With SCAN0, we obtain for tetragonal ordered Cs0.5Rb0.5K2OCl (P4/m) a calculated energy gap of 2.66 eV.
With r2SCAN meta-GGA, we obtain for Cr_Ge in thortveitite-type indium germanate (1 in 8) an a of 6.635 angstrom, a lattice constant b of 8.862 angstrom, a length of lattice vector c of 4.950 angstrom, a doped-site bond distance d_avg, averaged over the 4 nearest neighbours of 1.783 angstrom and an atomic volume change ΔΩ/Ω0 of -0.302 %.
Calculations on trigonal Sc3YC2S2 (P3m1) with PET-OMAD-S (machine-learned potential) yield an elastic constant C44 of 92.63 GPa and a Poisson's ratio (Hill) of 0.206.
Calculations on W_i^0 in orthorhombic WYN3 (Cmcm) (30-atom cell, from the pure elements) with r2SCAN meta-GGA yield a defect formation enthalpy ΔHf of 4.78 eV.
Calculations on rhombohedral NbSc3O (R-3m) with DFT (PBEsol) yield a near-Fermi-level density of states (DOS, window half-width ≈ 0.4 eV) of 1.054 states/eV per atom.
With BLYP, we obtain for tetragonal Sn4AuNi (P4/mmm) an atomic volume of 25.5 A^3/atom.
Calculations on v_Zr^0 (site 3 of 3) in monoclinic Zr5S8 (C2/m) (26-atom cell) with r2SCAN meta-GGA yield a mean outward NN displacement Δr around the defect of 0.041 angstrom and a maximum displacement of a host atom from its unrelaxed position of 0.248 angstrom.
Calculations on v_P^0 in trigonal Y3PBi2 (P-3m1) (24-atom cell, from the pure elements) with r2SCAN meta-GGA yield a defect formation enthalpy ΔHf of 4.28 eV.
Calculations on a (101) slab of tetragonal Bi3Sr4Ba2O2 (I4/mmm) (14.9 Å film) with HSE06 hybrid DFT yield a calculated energy gap of 0.00 eV.
With HSE03, we obtain for monoclinic In10Al2Fe9 (C2) a net magnetization of 1.07 μB/atom.
With DFT (PBEsol), we obtain for Sn2BiSbSe5 (Cm) a softest optical mode frequency at q = 0 (negative if unstable) of 28.84 cm⁻¹.
Calculations on tetragonal Ni5Fe4Mn (P4/m) with r2SCAN meta-GGA yield a near-Fermi-level density of states (DOS, window half-width ≈ 0.2 eV) of 0.604 states/eV per atom, a spin polarization around the Fermi energy of -47.34 % and a largest local magnetic moment (spin contribution) of 3.631 μB.
Calculations on ZrTiAs (I4/mmm) with PET-OMAD-S (machine-learned potential) yield a bulk modulus of 127 GPa.
With DFT (PBEsol), we obtain for Au substituting for Cu (6-fold site) in Ni3Cu3S8 (R-3m) (1 in 6) a substitution energy E_sub of 0.64 eV.
Calculations on As_Te in trigonal ordered Cs0.5Rb0.5Te0.5Se0.5 (P3m1) (1 in 9) with TM yield a net spin magnetic moment per cell of 1 μB and a largest local magnetic moment (spin contribution) of 0.296 μB.
With vdW-DF2, we obtain for Ag substituting for Mg in MgHgSi2P4 (I-4) (1 in 8) a net spin magnetic moment per cell of 0.924 μB and a largest local magnetic moment (spin contribution) of 0.107 μB.
Calculations on orthorhombic Zn4RhIrCa2 (Amm2) with DFT-LDA yield a near-Fermi-level density of states (DOS, window half-width ≈ 0.4 eV) of 0.410 states/eV per atom.
With r2SCAN+SOC, we obtain for Ta5Nb2MoC8 (Pm) (remark: doubtful: it includes the strain energy of another functional's geometry) a ΔE_mix vs. Fmm2 Ta3NbC4 and Fmm2 NbMo3C4 of 3.186 meV atom⁻¹.
Calculations on Re substituting for Mo (site 1 of 2) in delta-MoN (P63mc) (1 in 16) with r2SCAN+SOC yield a near-Fermi-level density of states (DOS, window half-width ≈ 0.4 eV) of 0.351 states/eV per atom.
Calculations on C_S in tetragonal germanium(IV) sulfide (GeS2) (P42/nmc) (1 in 16) with PBEsol+SOC yield a net spin magnetic moment per cell of 1.999 μB, a largest local magnetic moment (spin contribution) of 0.792 μB and a highest atom-resolved orbital moment mL in absolute value of 0.001 μB.
With N12-SX, we obtain for a (010) slab of monoclinic ordered In0.8Ga0.2As0.6Sb0.4 (Cm) (6.6 Å film) an EA of 4.05 eV.
With PET-OMAD-S (machine-learned potential), we obtain for trigonal Ag3Au2La4 (P-3m1) a ΔEf of -0.57 eV per atom.
Calculations on a (010) slab of orthorhombic PtIr5 (Cmmm) (5.8 Å film) with r2SCAN+SOC (remark: doubtful: it includes the strain energy of another functional's geometry) yield a γ_surf of 3.18 J m⁻².
With r2SCAN meta-GGA, we obtain for the (110) surface of Ti3FeRh2 (P4/mmm) (6.2 Å film) a mean NN distance of 2.529 angstrom, a film thickness t from the outermost nuclear positions of 4.333 angstrom and a minimum nearest-neighbour distance of 2.389 angstrom.